{"formula": "monoclinic HfO₂", "case": "interstitial hydrogen atom next to a silicon-for-hafnium substitution, net spin 1 μB at charge 0 and 0 μB at charge -1", "xc": "DD-r2SCAN", "remark": "one charge is never the lowest (negative U); the host also self-traps holes; such values missed their lab check", "vertical emission energy if radiative (hole capture at charge -1) [eV]": 0.53, "vertical photoionization energy (hole release from charge 0) [eV]": 5.76}